Computed values

We ran r2SCAN+rVV10 on a W atom (in F5W; bonded to 5 F, and to 2 O of the surface) of the adsorbed product of the step WF6 → WF5* + F* on clean MgO(100) slab (coverage = 0.71/nm2) (remark: the product may have lower forms) and found that its length of the shortest tungsten–fluorine bond is 1.87 Å, its largest bonded W–F distance is 2.02 Å, its length of the shortest bond from tungsten to surface oxygen is 1.73 Å, its d_max(W–O_surf) is 2.24 Å and its z coordinate relative to the highest non-hydrogen atom of the slab without adsorbate is 2.5 Å.